Crystal  Symmetry  Theory  Result
monoclinic C$_{14}$H$_{8}$N$_{4}$S$_{2}$  P2$_{1}$/c  r2SCAN+rVV10  average C Bader charge 0.28 e; average H Bader charge 0.09 e; average N Bader charge -1.30 e; average S Bader charge 0.27 e
orthorhombic Mn$_{2}$Fe  Cmcm  r2SCAN  average Mn Bader charge 0.07 e; average Fe Bader charge -0.14 e
Ir4Sn3Si  Pm  r2SCAN  average Ir Bader charge -0.95 e; average Sn Bader charge 0.90 e; average Si Bader charge 1.09 e
triclinic Fe$_{2}$Rh$_{5}$Ir$_{5}$  P-1  r2SCAN  average Fe Bader charge 0.81 e; average Rh Bader charge -0.06 e; average Ir Bader charge -0.26 e
cubic CaY$_{2}$O$_{4}$  Fd-3m  r2SCAN  average Ca Bader charge 1.59 e; average Y Bader charge 2.18 e; average O Bader charge -1.49 e
clinopyroxene MgGeO3  C2/c  r2SCAN  average Mg Bader charge 1.77 e; average Ge Bader charge 2.46 e; average O Bader charge -1.41 e
monoclinic Tl$_{2}$EuCl$_{8}$  P2/c  r2SCAN+rVV10  average Tl Bader charge 1.33 e; average Eu Bader charge 1.77 e; average Cl Bader charge -0.55 e
tetragonal Ba(OH)Cl·2H$_{2}$O  P4/nmm  r2SCAN+rVV10  average Ba Bader charge 1.64 e; average O Bader charge -1.31 e; average H Bader charge 0.62 e; average Cl Bader charge -0.81 e
trigonal Li$_{3}$CmBi$_{2}$  P-3m1  r2SCAN  average Li Bader charge 0.86 e; average Bader charge of Cm 1.45 e; average Bi Bader charge -2.02 e
tetragonal IrPd$_{2}$Pt$_{9}$  P4/mmm  r2SCAN  average Ir Bader charge 0.19 e; average Pd Bader charge 0.17 e; average Pt Bader charge -0.06 e
hexagonal Sc$_{6}$PdBi$_{2}$  P-62m  r2SCAN  average Sc Bader charge 1.29 e; average Pd Bader charge -3.38 e; average Bi Bader charge -2.17 e
orthorhombic Zn(NH$_{3}$)CO$_{3}$  Pna2$_{1}$  r2SCAN+rVV10  average Zn Bader charge 1.33 e; average C Bader charge 2.37 e; average O Bader charge -1.29 e; average N Bader charge -1.21 e; average H Bader charge 0.45 e
InAgRb2Cl6 double perovskite  Fm-3m  r2SCAN+rVV10  average Rb Bader charge 0.89 e; average Ag Bader charge 0.67 e; average In Bader charge 1.72 e; average Cl Bader charge -0.70 e
orthorhombic CsAg$_{2}$I$_{2}$Cl  Cmcm  r2SCAN+rVV10  average Cs Bader charge 0.84 e; average Ag Bader charge 0.39 e; average I Bader charge -0.48 e; average Cl Bader charge -0.64 e
trigonal CsLiThBr$_{6}$  P-31c  r2SCAN+rVV10  average Cs Bader charge 0.88 e; average Li Bader charge 0.91 e; average Th Bader charge 2.47 e; average Br Bader charge -0.71 e
Sr8InGa2  Imm2  r2SCAN  average Sr Bader charge 1.08 e; average In Bader charge -2.91 e; average Ga Bader charge -2.88 e